Task: estimate the N12 result for Ir2Se2Te4V (space group #8).
Answer: D(E) averaged from about 0.4 eV below to about 0.4 eV above EF 0.555 states/eV per atom, spin polarization around the Fermi energy 25.65 % and highest spin moment of any atom 1.398 μB

Task: estimate the rVV10 result for sudovikovite (platinum diselenide).
Answer: D(E) averaged from about 0.4 eV below to about 0.4 eV above EF 0.295 states/eV per atom

Task: estimate the r2SCAN result for Sb replacing Ge in Ge4Rh5Sr2 (space group #69) (substitution level 1/12).
Answer: D(E) averaged from about 0.4 eV below to about 0.4 eV above EF 0.360 states/eV per atom

Task: estimate the HSE06 result for Ca replacing Sn in L12 Ni3Sn (substitution level 1/8).
Answer: D(E) averaged from about 0.4 eV below to about 0.4 eV above EF 0.568 states/eV per atom